Crystal; Space group; Case; experiment; Functional; Remark; Result
trigonal Se; P3221, no. 154; -; hole mass 1.4 m_e (trigonal, density-of-states); DFT-r2SCAN; -; hole mass (harmonic mean over directions) 0.493 m_e
Y2O3; P-421c, no. 114; +2.4% biaxial strain in the (110) plane; -; DFT-PBEsol; doubtful; hole mass (harmonic mean over directions) 2.730 m_e
W2SSeTe2; P3m1, no. 156; -; -; r2SCAN+rVV10; -; hole mass (harmonic mean over directions) 0.902 m_e
HfTiO4; R-3m, no. 166; at 15 GPa; -; DFT-PBEsol; -; hole mass (harmonic mean over directions) 0.641 m_e
Mo2SSe3; P3m1, no. 156; +2% biaxial strain in the (0001) plane, other dimensions held; -; r2SCAN+D3(BJ); -; "hole mass (harmonic mean over directions) 0.792 m_e; energy relative to the unstrained cell 10.97 meV/atom; mean in-plane stress, positive in tension 4.507 GPa"
Sn2Si3Ge5; I-4m2, no. 119; -; -; MS2; -; hole mass (harmonic mean over directions) 0.119 m_e
Rb2KNbO8; I-42m, no. 121; -; -; DFT-r2SCAN; doubtful; hole mass (harmonic mean over directions) 4.232 m_e
scheelite-type NaReO4; -; +3.6% biaxial strain in the (001) plane; -; DFT-PBEsol; doubtful; hole mass (harmonic mean over directions) 3.137 m_e
beta-Hg2MoO4; -; +1.6% uniaxial strain along [001]; -; r2SCAN+D3(BJ); -; "hole mass (harmonic mean over directions) 0.840 m_e; energy relative to the unstrained cell 0.271 meV/atom; uniaxial stress, positive in tension 0.337 GPa"
SnSi5Ge6; Pm; +0.8% uniaxial strain along [100]; -; DFT (LDA); doubtful: the gap is so narrow that the bands may be inverted; hole mass (harmonic mean over directions) 0.121 m_e
BaCaHfTiO6; I-4, no. 82; -; -; DFT (LDA); -; hole mass (harmonic mean over directions) 1.201 m_e
Sr2ZrSnO6; Pmna, no. 53; -; -; DFT-PBE; doubtful; hole mass (harmonic mean over directions) 2.073 m_e
W2Mo2S7Se; Pm; -2.4% biaxial strain in the (001) plane; -; r2SCAN+D3(BJ); -; "hole mass (harmonic mean over directions) 0.856 m_e; energy relative to the unstrained cell 20.45 meV/atom; mean in-plane stress, positive in tension -7.624 GPa"
Mg2CdZn3Se6; P3m1, no. 156; -; -; DFT-PBEsol; -; hole mass (harmonic mean over directions) 0.381 m_e
ScGaAl2N4; Pm, no. 6; +1.8% shear strain between [001] and [010]; -; PW91; doubtful; hole mass (harmonic mean over directions) 1.642 m_e
B1 BaO; -; at 2 GPa; -; revTPSS; -; hole mass (harmonic mean over directions) 0.991 m_e
Al2ScInN4; R3m, no. 160; -; -; DFT-r2SCAN; -; hole mass (harmonic mean over directions) 0.709 m_e
ZnIn2Te4; I-4; -; -; DFT (LDA); -; hole mass (harmonic mean over directions) 0.154 m_e
InGa2P3; P3m1, no. 156; +1.5% biaxial strain in the (0001) plane, other dimensions held; -; DFT-PBEsol; -; "hole mass (harmonic mean over directions) 0.172 m_e; energy relative to the unstrained cell 5.244 meV/atom; mean in-plane stress, positive in tension 2.609 GPa"
Al3Nb3N8; P-6, no. 174; -; -; DFT-PBEsol; -; hole mass (harmonic mean over directions) 1.309 m_e
SnSiO4; P-421m, no. 113; +1.5% biaxial strain in the (001) plane; -; DFT-PBE; -; "hole mass (harmonic mean over directions) 1.646 m_e; energy relative to the unstrained cell 3.947 meV/atom; mean in-plane stress, positive in tension 4.334 GPa"
SiGe5N8; Pm, no. 6; +1.5% uniaxial strain along [001], other dimensions held; -; mBJ; doubtful; hole mass (harmonic mean over directions) 4.956 m_e
SiGe; Imm2, no. 44; +1% biaxial strain in the (010) plane; -; DFT-r2SCAN; -; hole mass (harmonic mean over directions) 0.154 m_e
BaSrHfSnO6; P42/m, no. 84; -; -; LAK; doubtful; hole mass (harmonic mean over directions) 1.368 m_e
Ge3Si3N8; C2, no. 5; +1.6% biaxial strain in the (001) plane; -; PBEsol+D3(BJ); doubtful; hole mass (harmonic mean over directions) 1.418 m_e
AlN; P63/mmc, no. 194; -; -; DFT (LDA); -; hole mass (harmonic mean over directions) 1.905 m_e
Hf3S4Se2; -; ultrathin sheet, +1% uniaxial strain in its plane, at right angles to a shortest lattice vector; -; DFT-PBE; -; "hole mass (harmonic mean over directions) 0.219 m_e; energy relative to the unstrained cell 0.827 meV/atom; uniaxial stress, positive in tension 0.725 N/m"
ScInN2; P3m1, no. 156; -; -; DFT-PBE; doubtful; hole mass (harmonic mean over directions) 0.550 m_e
WMoSe4; -; ultrathin sheet; -; SCAN; -; hole mass (harmonic mean over directions) 0.502 m_e
ScAlGa2O6; Cm, no. 8; -; -; DFT-r2SCAN; doubtful; hole mass (harmonic mean over directions) 2.876 m_e
Hf2ZrTiO8; P-42m; +2.4% biaxial strain in the (001) plane; -; DFT-PBEsol; doubtful; hole mass (harmonic mean over directions) 2.398 m_e
Tl2In2IClBr2; P4mm, no. 99; -; -; LAK; -; hole mass (harmonic mean over directions) 0.481 m_e